We ran GGA-PBE on fluorite-type chromium dihydride (on the lattice of VH2) (remark: doubtful) and found that its net magnetization is 0.4 μB per atom. When InN₄Zr₃ (space group Pm3̄m) is calculated with LDA, the computed bandgap energy is 0.0 eV.